formula, space group, system, theory, remark, result
As2CaCo2, -, "(101) film, film thickness ~7 Å, plane indexed on the ordered lattice, P replacing the outermost As atoms", GGA-PBEsol, -, avg. NN distance r_NN 2.318 Å; thickness between the outermost atoms 6.122 Å; d_NN between a substituted site and the rest of the film 2.112 Å
(0001)-oriented Co2Mn surface, P-3m1, 11.8-Å-thick slab, LDA, doubtful, avg. NN distance r_NN 2.353 Å; separation of the film's two opposite outermost atomic planes 9.665 Å; minimum interatomic distance 2.336 Å